Computed values

| crystal | case | method | remark | Si–F distance (attacked atom to leaving atom) [Å] | internuclear distance r between the attacked silicon and the nitrogen of the attacking molecule [Å] | separation between the incoming molecule's N and the transferred H [Å] | F(leaving)–H(transferred) distance [Å] |
|---|---|---|---|---|---|---|---|
| FSG dielectric (SiOF) with [F] = 7 at.% (Si36F8O68) | reaction Si-F + NH3 → Si-NH2 + HF of one molecule with one Si-F bond, at one 1.58 Å bond picked as typical, with the attacked Si bonded to F at 1.58, O at 1.60, O at 1.62 and O at 1.62 Å, and the leaving F to 1 Si, with the molecule beside it, before it reacts | r2SCAN+rVV10 | the glass is a bond-switching model | 1.58 | 4.41 | 1.02 | 3.17 |